Simulation summary

| compound | space group | method | remark | theoretical band gap with SOC [eV] | theoretical direct band gap with SOC [eV] |
|---|---|---|---|---|---|
| Rb<sub>2</sub>PmBiS<sub>4</sub> | #10 | hybrid DFT (HSE06) | 4f levels left out | 2.22 | 2.38 |
| PbNdInCl6 | P-31c | hybrid DFT (HSE06) | 4f levels left out | 3.61 | 3.61 |
| Na<sub>2</sub>PmBiS<sub>4</sub> | #10 | hybrid DFT (HSE06) | 4f levels left out | 2.15 | 2.36 |
| K<sub>3</sub>Pm<sub>2</sub>BiSe<sub>6</sub> | #12 | r²SCAN+rVV10 | 4f levels left out | 2.33 | 2.36 |